Calculated properties

O vacancy with added NH near the interface of amorphous HfO₂ on amorphous SiO₂, a-HfO₂ side of interface 1, d = 0.3 Å by r²SCAN (remark: one site in one model; includes a wider rearrangement of the stack; not checked against measurements) => NH binding energy referenced to the isolated radical (EF at the conduction band edge EC of amorphous HfO₂, positive if favorable) 7.51 eV